DFT results

[SevenNet-l3i5 (machine-learned potential)] YZrSbO6 (space group #149): elastic constant C44 = 68.26 GPa, Poisson's ratio (Hill) = 0.301, longitudinal acoustic velocity (polycrystalline average) = 6.420 km/s, polycrystalline transverse sound velocity = 3.428 km/s, Debye temperature derived from elastic moduli = 475.8 K
[PBE0@PBE] LaLuAl2O6 (space group #44): calculated band gap = 7.11 eV
[DFT (LDA)] Hf2InN (space group P63/mmc): N(E) within ~0.2 eV of E_F = 0.361 states/eV per atom
[SevenNet-0 (machine-learned potential)] FeMn2Si2 (space group #71) (remark: doubtful: it relaxed to a cell whose proportions differ from the given one's by over 8%): heat of formation = -0.31 eV/atom
[PET-MAD-S 1.6 (machine-learned potential)] Hf3Mo4 (space group #139): heat of formation = -0.05 eV/atom
[WC] Ag2SiTe3 (space group #8): N(E) within ~0.4 eV of E_F = 0.386 states/eV per atom
[DFT-PBEsol] BePbN2 (space group #122): heat of formation = 0.01 eV/atom
[SevenNet-l3i5 (machine-learned potential)] Ti2V4Pd3 (space group #42), +1.5% shear strain between [010] and [001]: energy relative to the unstrained structure = 0.604 meV atom⁻¹, stress in shear = 0.877 GPa
[DFT-HSE06] CsRbCdFeH6 (space group #156), on the lattice of CsRbMgFeH6: bulk modulus B = 29 GPa
[DFT-r2SCAN] W5Te8 (space group #12), -1.5% uniaxial strain along [001]: cell volume per atom = 23.9 A^3/atom
[PET-OMat-S (machine-learned potential)] Cd7HgSe7Te (space group P3m1): cell volume per atom = 30.8 A^3/atom
[DFT (LDA)] Ta2SnS2Se4 (space group P3m1): N(E) within ~0.2 eV of E_F = 0.561 states/eV per atom
[MACE-MPA-0 (machine-learned potential)] Na2Hg2CaBi2 (space group #166), -1% biaxial strain in the (0001) plane: cell volume per atom = 31.4 A^3/atom
[WC] YNbO4 (space group #115): hole effective mass m_h* harmonically averaged over directions = 1.371 m_0
[DFT-HSE06] HfFeSi (space group #129) (remark: without LO-TO splitting): maximum zone-center phonon frequency (no LO-TO splitting) = 421 cm^-1
[DFT-HSE06] PtCo3Ni (space group #160) (remark: doubtful: the cell isn't fully relaxed): N(E) within ~0.2 eV of E_F = 0.310 states/eV per atom, spin polarization ratio near the Fermi energy = -17.98 %, maximum atom-resolved spin moment = 2.230 μB